Formula & Symmetry & Theory & Remark & Energy of mixing from ThNI and ZrNI in the P4/nmm structure [meV/atom] \\
\hline
Zr3ThN4I4 & No. 107 & rev-vdW-DF2 & doubtful: the cell and its end members may not have kept one structure & 17.39 \\